Within r2SCAN meta-GGA, triclinic AgCu(SeO4)2 (P-1) is found to have a computed minimum vertical gap between the valence and conduction bands of 0.45 eV.
trigonal BaRhPuO6 (P-31c) was studied in r²SCAN+U, where its volume per atom equals 16 Å³ per atom.
Within r2SCAN meta-GGA, orthorhombic Ga2TaSbO8 (Cmmm) is found to have a shortest Sb–O distance of 1.96 Å, a shortest Ta–O distance of 1.96 Å and a shortest Ga–O distance of 1.97 Å.
Within r²SCAN+rVV10, hexagonal CsRb4NaBi2 (P-6m2) is found to have a zz component of the Cs electric-field-gradient tensor in its principal axis system of 16.4 ×10²¹ V/m², an EFG asymmetry parameter η at the Cs site of 0.00, a size of the Cs NMR quadrupolar coupling CQ of 1.36 MHz, a maximum cesium nuclear quadrupole resonance (NQR) frequency of 0.291 MHz, a zz component of the Na electric-field-gradient tensor in its principal axis system of 1.18 ×10²¹ V/m² and an EFG asymmetry parameter η at the Na site of 0.00.